First-principles data

According to r2SCAN on r2SCAN+rVV10 geometries, a surface Ir atom (bonded to 9 Ir, and to Co of the adsorbate; 1.2 Å below the adsorbate-free surface's top heavy atom; one of 2 alike) beside reacted dicobalt hexacarbonyl tert-butylacetylene (split into C10H10Co2O4 (on Ir), CO (on Ir and O) and CO2 (with O from the slab, with no bond to the surface)) on Ir(111) with a quarter monolayer of O adsorbed at fcc hollows in a (2×2) pattern (adsorbed at a surface density of 0.98 × 10¹⁴ per cm²) (remark: other products may be lower) has a Q_Bader of Ir (ground state) of -0.04 e, a q_Bader(Ir) with the core hole (hole charge included) of -0.20 e and a range of initial-state Ir 4f7/2 core-level shifts among like atoms (max − min) of 0.29 eV. According to rev-vdW-DF2, I2 adsorbed on the Si-terminated TaSi₂(101̄2) surface has a shortest adsorbate-to-substrate I–Si bond distance of 2.87 angstrom and an intra-adsorbate I–I bond length of 2.91 angstrom. At the r2SCAN-D4//ωB97X-D3(BJ) level, gaseous Mo(C2H4)(CO)2 (name: dicarbonyl(ethylene)molybdenum) (remark: not checked against measurements) shows a vertical ionization energy of 7.46 eV, a VEA of 1.02 eV, an adiabatic electron affinity of 1.16 eV and an anion VDE of 1.79 eV. According to ωB97X-D3(BJ), gaseous MoO2HCl⁺ (doublet, rearranged, cation of: chlorohydridodioxomolybdenum) has a vibrational zero-point energy of 0.484 eV, a lowest harmonic vibrational frequency of 128 cm-1 and a maximum harmonic wavenumber ν̃_max of 3791 cm-1. At the transition-state theory with Eckart tunneling on PW6B95-D3(BJ)//ωB97X-D3(BJ) level, the gas-phase ligand exchange MoH2Cp2 + Al(C2H5)3 → MoH(C2H5)Cp2 + AlH(C2H5)2 (remark: not checked against measurements) shows a log₁₀[k∞(100 °C)/(cm³ molec⁻¹ s⁻¹)] of -33.6, a log₁₀[k∞(200 °C)/(cm³ molec⁻¹ s⁻¹)] of -29.9, a log₁₀[k∞(300 °C)/(cm³ molec⁻¹ s⁻¹)] of -27.5 and a log₁₀[k∞(400 °C)/(cm³ molec⁻¹ s⁻¹)] of -25.7. At the r2SCAN+rVV10 level, the etch step (*Si)2SnF2 + HF(g) → (*Si)SnF3 + *SiH (HF breaking the Sn-Si back bond; once the site has reacted with 1 F2; Sn in place of the reacting Si atom) on Si(100)(2×1) with two F atoms per dimer (one on each Si) (lateral cell size: 1.18 nm²) (remark: its k-points omit Γ, so the gap may be too wide) shows a slab valence band maximum (VBM) including surface states, relative to vacuum, before reaction of -6.92 eV and a slab LUMO energy vs. vacuum before the reaction step of -5.52 eV. According to r2SCAN+rVV10, the reaction Ru(tmm)(CO)3 → C7H5O3Ru* + H* (by C-H scission; Ru(tmm)(CO)3 = tricarbonyl(trimethylenemethane)ruthenium) on bare Mo(110) (1.12 nm² cell) (remark: this method missed its lab check on barriers) has a ΔE‡ relative to the separated reactants of -5.18 eV. At the LAK on r2SCAN geometries level, an O atom (neighbours In at 2.02 Å (which has 6 O), In at 2.04 Å (5 O), In at 2.18 Å (6 O); 3.59 Å from the defect) at interstitial H (charge -1; as H on metal; nearest metals In at 1.8 Å, In at 2.2 Å, In at 2.8 Å, In at 3.4 Å and In at 3.5 Å) in amorphous form of In₂O₃ (remark: such values missed their lab check; a learned potential made the glass; usually not the lowest form at this charge) shows a ¹⁷O quadrupolar coupling constant C_Q of 3.57 MHz and a quadrupole asymmetry parameter η of 0.43. At the r2SCAN+rVV10//rev-vdW-DF2 level, the reaction AlCl3* → AlCl2* + Cl* on Al/Ni-terminated NiAl(110) (remark: this method puts whole depositions too far uphill) shows a reaction energy with each species adsorbed separately of 0.15 eV. At the ωB97M-V//PBE0-D3(BJ) level, the gas-phase reaction [MgPh2]2 → 2 MgPh2 (remark: not checked against measurements) shows a ΔH_diss at 298 K of 142.7 kJ mol⁻¹, a reaction free energy at 298 K and 1 bar of 87 kJ mol⁻¹, a reaction free energy at 500 K and 1 bar of 45 kJ mol⁻¹ and a reaction free energy at 700 K and 1 bar of 3 kJ mol⁻¹. At the transition-state theory on rev-vdW-DF2//r2SCAN+rVV10 level, the reaction Mo(PhEt)2 → Mo(PhEt)* + PhEt* (Mo(PhEt)2 = bis(ethylbenzene)molybdenum) at a full inhibitor layer of bis(dimethylamino)dimethylsilane (bound by SiMe2(NMe2)2 → SiC4H12N* + C2H6N*; 1.1 per nm²), less one molecule per cell, on bare TiN(100) (1.78 nm² cell, gas at 10 Pa) (remark: not checked against measurements; a structure isn't fully relaxed; from a constrained structure, not a true saddle; with estimated vibrations) shows a log10 of the reaction probability per impingement at T = 250 °C of -0.2. At the ωB97X-D3(BJ) level, the transition state for gas-phase ligand exchange between Ti(CH₃)Cl₃ and Si₂H₆ to give TiH(CH₃)Cl₂ and SiH₃SiH₂Cl (reaction path with 2S+1 = 1) shows a breaking Ti–Cl bond length of 2.39 angstrom, an order of the breaking titanium-chlorine bond from Mayer analysis of 0.66, a breaking Si–H bond length of 1.66 angstrom, an order of the breaking silicon-hydrogen bond from Mayer analysis of 0.39, a Ti-H distance (forming bond) of 1.75 angstrom and a Mayer bond order of the forming Ti-H bond of 0.50.